Simulation summary

PBEsol gives the band of the scissor of PH2 bonded to Si (one mode per cell) at the reacting site after the step PH3(g) → PH2* + H* (at the two atoms of one dimer (bare Si and bare C)) on adsorbate-free Si(001)-(2x1) (2.4 nm² cell) (remark: not checked against measurements; the product may have lower forms) an IR intensity per cell from the dynamic dipole normal to the surface of 1.7 km/mol.